Simulation summary

Formula  System  Theory  Bader charge of the reacting Ti atom at the transition state [e]  Bader charge of the reacting N atom at the transition state [e]
bare TiN(100)  reaction Si2Cl6 → SiCl3* + SiCl3* (dissociative adsorption; SiCl3 = trichlorosilyl), 1.16 nm² cell  r2SCAN+rVV10  1.83  -1.75